With DFT (r2SCAN), we obtain for an O atom (bonded to 3 Ga; 3.09 Å from the defect) at an O vacancy holding one H (charge -1; as H on metal; the missing O was bonded to 2 In, 1 Ga and 1 Zn; nearest metals In at 1.3 Å, In at 2.1 Å, Ga at 2.3 Å, Zn at 2.7 Å and Ga at 3.4 Å) in InGaZnO₄ (amorphous, quench rate = 3 K/ps) (remark: not checked against measurements; a learned potential made the glass; metals trap two of the electrons, and in HSE06 such forms are almost never as stable as charge +1; without the cell's charged background, about 0.2 eV higher per unit of positive charge; with the core hole its sign may differ) an initial-state O 1s binding-energy shift (relative to its element's mean in the defect-free film) of 0.47 eV and an initial-state O 1s binding-energy shift (relative to the same atom without the defect) of 0.35 eV.